Computed values

formula  symmetry  system  method  remark  result
Rh  Fm-3m  randomly placed As atoms on Rh sites, 12.0 per 100 lattice sites  r2SCAN on PBEsol geometries  -  rough proportion of the projected density of states (PDOS) at the Fermi energy due to rhodium 98 %; rough proportion of the projected density of states (PDOS) at the Fermi energy due to arsenic 2 %
W  Im-3m  randomly placed Nb atoms on W sites, 6.0 per 100 lattice sites  r2SCAN on PBEsol geometries  -  rough proportion of the projected density of states (PDOS) at the Fermi energy due to tungsten 94 %; rough proportion of the projected density of states (PDOS) at the Fermi energy due to niobium 6 %
Ta (elemental tantalum)  Im-3m  random distribution of Zn on the Ta sublattice, defect-to-lattice-site ratio 3.0:100  r2SCAN on PBEsol geometries  -  rough proportion of the projected density of states (PDOS) at the Fermi energy due to tantalum 100 %; rough proportion of the projected density of states (PDOS) at the Fermi energy due to zinc 0.0 %
amorphous Ru30Si45O25  -  melt-quenched  r2SCAN on PBEsol geometries  its elements have begun to separate, so it may depend on the cell's size; a learned potential made the glass  approximate relative weight of Ru states in the projected DOS at EF 90 %; approximate relative weight of Si states in the projected DOS at EF 8 %; approximate relative weight of O states in the projected DOS at EF 2 %
amorphous Rh65Ta35  -  melt-quenched  r2SCAN on PBEsol geometries  a learned potential made the glass  approximate relative weight of Rh states in the projected DOS at EF 66 %; approximate relative weight of Ta states in the projected DOS at EF 34 %
Mo (molybdenum)  Im-3m  random distribution of Ir on the Mo sublattice, defect-to-lattice-site ratio 3.0:100  r2SCAN on PBEsol geometries  -  rough proportion of the projected density of states (PDOS) at the Fermi energy due to molybdenum 94 %; rough proportion of the projected density of states (PDOS) at the Fermi energy due to iridium 6 %
LaSi2 (lanthanum disilicide)  I4_1/amd  randomly distributed Si vacancies, c = 6.2/100 per lattice site, or 9% relative to Si sites only  r2SCAN on PBEsol geometries  from only one cell  rough proportion of the projected density of states (PDOS) at the Fermi energy due to lanthanum 58 %; rough proportion of the projected density of states (PDOS) at the Fermi energy due to silicon 42 %
Cu (copper)  Fm-3m  random distribution of Zr on the Cu sublattice, defect-to-lattice-site ratio 12.0:100  r2SCAN on PBEsol geometries  -  rough proportion of the projected density of states (PDOS) at the Fermi energy due to copper 71 %; rough proportion of the projected density of states (PDOS) at the Fermi energy due to zirconium 29 %
amorphous solid Ru24W36N40  -  melt-and-quench method  r2SCAN on PBEsol geometries  a learned potential made the glass  approximate relative weight of Ru states in the projected DOS at EF 46 %; approximate relative weight of W states in the projected DOS at EF 46 %; approximate relative weight of N states in the projected DOS at EF 8 %
amorphous solid Al2La  -  melt-and-quench method  r2SCAN on PBEsol geometries  a learned potential made the glass  approximate relative weight of Al states in the projected DOS at EF 24 %; approximate relative weight of La states in the projected DOS at EF 76 %